DFT results

Crystal, Symmetry, System, Functional, DOS within ~0.4 eV of EF [states/eV per atom], Spin polarization ratio near the Fermi energy [%], net μ_spin per cell [μB], Largest single-site spin moment (m_max) [μB]
triclinic Co₁₆Ni₂P₉ (cobalt nickel phosphide), P1, pair in the far arrangement, LDA, 1.002, -33.16, 6.301, 0.857